First-principles data

Crystal	Space group	System	Theory	Remark	Result
In3B2As4Sb	Cm	-	PBEsol	-	formation energy per atom 0.11 eV/atom
sulfur	No. 221	at 1.5 GPa	r2SCAN	doubtful	⟨vF⟩ 15.49 10⁵ m/s